Simulation summary

GaInAsSb in R3m
functional: PET-OMat-S (machine-learned potential)
formation energy: -0.12 eV/atom

Ag3W in Fm-3m
functional: r²SCAN
remark: doubtful: it includes the strain energy of another functional's geometry
formation energy: 0.94 eV/atom